{"compound": "diamond-cubic Ge", "space_group": "Fd-3m", "system": "S on Ge's site next to Si on Ge's site, at the measured lattice, charge +1, spin 1/2, about Cs symmetry, nucleus: Ge with 4 Ge at 2.42 to 2.44 Å, 2.42 Å from the atom with the most spin", "method": "HSE06", "remark": "the isotropic part lacks core polarization", "principal HFCC A(⁷³Ge), smallest in magnitude [MHz]": 1.04, "⁷³Ge A-tensor principal component (second largest in magnitude) [MHz]": 1.79, "largest-magnitude principal value of the ⁷³Ge hyperfine tensor [MHz]": -2.87}
{"compound": "rutile GeO2", "space_group": "P42/mnm", "system": "Pt on Ge's site, charge +1, spin 1/2, about D2h symmetry, nucleus: Ge with 6 O at 1.87 to 1.93 Å, 3.47 Å from the atom with the most spin, mean of 4 alike", "method": "HSE06", "remark": "the isotropic part lacks core polarization", "principal HFCC A(⁷³Ge), smallest in magnitude [MHz]": 0.64, "⁷³Ge A-tensor principal component (second largest in magnitude) [MHz]": 0.72, "largest-magnitude principal value of the ⁷³Ge hyperfine tensor [MHz]": 0.74}